Simulation summary

According to GGA-PBEsol, TaNbTeSe7 (P1) has a density of states within about 0.4 eV of the Fermi energy of 0.284 states/eV per atom and a mixing enthalpy with respect to P422 TaNbTe8 and P422 TaNbSe8 of 2.706 meV atom⁻¹.